Simulation summary

Task: estimate the DFT (PBE) result for the (10-10) surface of HfMoP (space group P-62m) (6.0 Å film).
Answer: mean distance to the nearest neighbour 2.559 Å, distance between the film's outermost nuclei 4.473 Å and shortest distance between two atoms 2.417 Å